Cl2HfS2, I replacing Cl in a sheet, 1 out of 12 by DFT-LDA (remark: doubtful) -> electron affinity 4.4 eV
monoclinic AsIn3P2 (100) surface (space group C2, #5), film thickness 12.6 Å by PBEsol+D3 -> electron affinity 4.1 eV
ScCuSe2 (space group P3m1), (11-20) surface, 15.5 Å film by HISS -> electron affinity 3.5 eV
tetragonal Ag2AuS4V (100) surface (space group I-42m, #121), film thickness 13.8 Å by HSEsol+SOC (remark: doubtful: this k-mesh is coarse for a metal) -> electron affinity 5.6 eV
rhombohedral NiO3Sn (10-11) surface (space group R-3, #148), film thickness 8.6 Å by HSE06 hybrid DFT -> electron affinity 5.0 eV
Ca2MnO4, (010) film, about 14 Å thick (on the ordered crystal's own axes), with Mg for the outermost Ca by DFT-LDA -> electron affinity 5.1 eV
trigonal Cl6CsHgTl (11-20) surface (space group P312, #149), film thickness 13.7 Å by DFT (PBEsol) -> electron affinity 4.9 eV
tetragonal LaNaO4Ti (100) surface (space group P4/nmm, #129), film thickness 3.7 Å by AM05 -> electron affinity 1.7 eV
trigonal Ga2In2PSb3 (11-20) surface (space group P3m1, #156), film thickness 10.8 Å by DFT (PBEsol) -> electron affinity 3.9 eV
monoclinic Ca5MgS6 (010) surface (space group C2/m, #12), film thickness 5.9 Å by HSE12s -> electron affinity 2.1 eV
rhombohedral ClCsF6 (11-20) surface (space group R-3m, #166), film thickness 5.7 Å by r2SCAN meta-GGA -> electron affinity 4.5 eV
tetragonal CsCuNa2S2 (100) surface (space group I4/mmm, #139), film thickness 4.9 Å by DFT (PBEsol) -> electron affinity 1.8 eV
SrGeTeO6 (space group P312), (11-20) surface, 7.6 Å film by r2SCAN meta-GGA -> electron affinity 4.9 eV
monoclinic CdClO2Sb (010) surface (space group P21/m, #11), film thickness 12.0 Å by DFT (PBEsol) -> electron affinity 3.5 eV
rhombohedral Al5PSb4 (11-20) surface (space group R3m, #160), film thickness 8.5 Å by N12 -> electron affinity 3.8 eV
monoclinic Hg2SeTe2Zn (010) surface (space group Cm, #8), film thickness 4.4 Å by HSE06 hybrid DFT -> electron affinity 3.4 eV